Simulation summary

r²SCAN predicts that CoCuS$_{2}$ (I$\bar{4}$2d, #122) has a net magnetization of 0.00 Bohr magnetons per atom.